crystal & case & theory & remark & result \\
\hline
gas-phase dissociative electron attachment e⁻ + CuF(dmap) → CuF + dmap⁻ & dmap: 1-dimethylamino-2-propoxo & ωB97M-V//ωB97X-D3(BJ) & not checked against measurements & thermochemical threshold at 0 K 1.60 eV \\
Si & interstitial iron adjacent to substitutional indium (Fe$_\text{i}$–In$_\text{Si}$), charge +1, spin 2, about Cs symmetry, nucleus: Fe with 9 Si at 2.41 to 2.85 Å and 1 In at 2.77 Å, part of the defect and with the most spin & r²SCAN on HSE06 geometries & - & N↑ − N↓ in the atom's Voronoi cell 2.697 electrons \\
bare Rh(111) & surface Rh atom (bonded to H and 9 Rh, and to C of the adsorbate; 0.1 Å above the adsorbate-free surface's top heavy atom; one of 2 alike) beside intact adsorbed Ru(EtCp)2, coverage 1.01 per nm² & RPBE ΔSCF on r²SCAN+rVV10 geometries & its lab check passed, but had no case like this; partly dissociated, with a bond stretched by over 18% & Rh 3d5/2 XPS peak position on a Fermi-referenced binding-energy scale calibrated with one measured line 306.92 eV; Rh 3d5/2 chemical shift referenced to the substrate's own Rh 3d5/2 line -0.30 eV \\
isolated neutral Tc–Pb diatomic system & lowest state found, E(AB) − E(A) − E(B) & scalar-relativistic MP2 & not checked against measurements & two-body interaction energy at 0.5 Å separation 4003.7 eV; two-body interaction energy at 0.6 Å separation 2217.8 eV; two-body interaction energy at 0.7 Å separation 1290.0 eV; two-body interaction energy at 0.8 Å separation 763.6 eV; two-body interaction energy at 0.9 Å separation 465.7 eV; two-body interaction energy at 1 Å separation 294.3 eV \\